orthorhombic WO(P$_2$O$_7$) [Pnma, No. 62]
functional: r2SCAN+rVV10
hole mass (along b): 5.3 m_e
hole mass (along a): 8.9 m_e
hole mass (along c): 15 m_e

monoclinic Ba$_3$Sc$_2$Ge$_4$O$_{14}$ [C2, No. 5]
functional: DFT-r2SCAN
hole mass (along b): 16 m_e
hole mass (along c): 17 m_e
hole mass (normal to the bc plane): 40 m_e